Simulation summary

crystal  symmetry  case  theory  result
α-Si3N4  P31c  -1.2% uniaxial strain along [0001]  PBE  strain averaged over the two transverse directions 0.267 %
ordered Cs0.5K0.5Br  P-3m1, trigonal  -  PBEsol  bulk modulus 13 GPa